Calculations on AlAs7Ga6InSb (Cm, #8) with hybrid DFT (HSE06) yield a ΔE_mix vs. Cm Ga6Al2As7Sb and Cm Ga6In2As7Sb of 2.748 meV atom⁻¹.

Calculations on CuPtRhTi (P-1, #2) with HISS+SOC yield a V/N of 14 Å³/atom.

Calculations on C5HfNb2Ti2 (R3m, #160) with DFT-PBEsol yield a density of states N(E) averaged over approximately E_F ± 0.4 eV of 0.277 states/eV per atom.

Calculations on Sr2AgPdNi7Au (P-6m2) with DFT (r2SCAN) yield a density of states N(E) averaged over approximately E_F ± 0.4 eV of 0.830 states/eV per atom, a spin polarization near E_F of -63.45 %, a largest on-site spin moment of 0.592 μB and a ΔE_mix vs. P-6m2 Sr2AgPdAu8 and P-6m2 Sr2AgPdNi8 of 16.44 meV atom⁻¹.

With DFT (r2SCAN), we obtain for the (100) surface of ScAlGe (P4/nmm) (11.6 Å film) a density of states N(E) averaged over approximately E_F ± 0.2 eV of 0.516 states/eV per atom.

With PET-MAD-S 1.6+D3(BJ) (machine-learned potential), we obtain for FrH3K2 (P-3m1, #164) an elastic tensor component C44 of 12.11 GPa, a Hill-averaged Poisson ratio of 0.224, a longitudinal wave speed c_L in a polycrystal of 3.018 km/s, a polycrystalline transverse sound velocity of 1.800 km/s and an elastic Debye temperature θ_D of 199.9 K.

With hybrid DFT (HSE06), we obtain for Cd3S4Zn (Amm2, #38) a unit cell dimension a of 4.071 Å, a cell parameter along the b axis of 8.166 Å and a c-axis lattice parameter of 11.57 Å.

Calculations on a neutral Ti vacancy (site 4 of 5) in InSn3Ti12 (Pmmm, #47) (calculated in a cell of 32 atoms) with WC yield a density of states N(E) averaged over approximately E_F ± 0.4 eV of 1.509 states/eV per atom.